First-principles data

With r²SCAN, we obtain for Al₆AsSb₅ in C2, No. 5 a volume of 28 Å³/atom.
With r2SCAN+SOC, we obtain for Si_{Sb} in barium magnesium tin antimonide Ba₂Mg₄Sn₃Sb in P-4m2, No. 115 (1 in every 4 substituted) (remark: doubtful: it includes the strain energy of another functional's geometry) an energy of substitution of 1.2 eV.
Calculations on the indium aluminum nitride InAl₂N₃ in Imm2, No. 44 with HSE06 yield a volume of 12 Å³/atom.
Calculations on intermetallic RhPd₄Ni₄ in I4/mmm, No. 139 with HSE12 yield a calculated bandgap energy of 0.0 eV.
Calculations on a Sc₃AsS₂(10-10) slab in P-3m1, No. 164 (film thickness 9.6 Å) with v2-sregTM yield an electronic density of states near the Fermi level (within about 0.2 eV) of 0.540 states/eV per atom.
Measurements on bulk Ta (Im-3m) find a band gap of 0 eV (a metal, no gap). Calculations on the (001) surface of Ta in Im-3m (4.9 Å film) with HSEsol yield a calculated bandgap energy of 0.0 eV.
Calculations on a (110)-oriented film of intermetallic Hf₃RuPd₂ (with a thickness of about 9 Å) with HSE06 yield a calculated bandgap energy of 0.0 eV.
Calculations on an intermetallic Ir₃Co₄(11-20) slab in R3m, No. 160 (film thickness 6.6 Å) with PBEsol yield a surface energy σ of 2.9 J/m2.